Computed values

1. Al₆BP₇ [R3m, rhombohedral]: r2SCAN+D4 theoretical bandgap energy 1.34 eV